According to detailed balance with unit sticking on RPBE//rev-vdW-DF2, AlCp adsorbed on Al-terminated Ni2Al3(10-11) (remark: the same calculation in rev-vdW-DF2 missed its lab check on binding energies) has a log10 k_des(200 °C) in s⁻¹ of 2.4, a log10 k_des(300 °C) in s⁻¹ of 4.6 and a log10 k_des(400 °C) in s⁻¹ of 6.2. At the detailed balance with unit sticking on rev-vdW-DF2 level, AlCl3 on Al-terminated D0₂₃-ZrAl3(110) (remark: this method missed its lab check on binding energies) shows a log10 k_des(200 °C) in s⁻¹ of -6.4, a log10 k_des(300 °C) in s⁻¹ of -2.5 and a log10 k_des(400 °C) in s⁻¹ of 0.3.